According to optB86b-vdW, a bilayer of α-In2Se3 (fourfold side up) on α-In2Se3 (fourfold side down) in AbBcA AbCcA stacking (site order: bottom to top, uppercase = anion) (remark: not checked against measurements; sensitive to the choice of valence shells) has an energy relative to AbBcA BcAaB stacking of 120.31 meV per unit cell and a vertical distance between the nearest atomic planes of adjacent layers of 3.772 angstrom.
At the HSE06-D3(BJ) on r2SCAN+rVV10 geometries level, a bilayer of α-In2Se3-type Ga2S3 (fourfold side up) on α-In2Se3-type Ga2S3 (fourfold side down) midway between AbBcA BcAaB and AbBcA CaBbC stacking (sites lettered from the bottom, anions in capitals) (remark: not checked against measurements; sensitive to the layer spacing, which this method didn't relax) shows an energy relative to AbBcA BcAaB stacking of 26.02 meV per unit cell.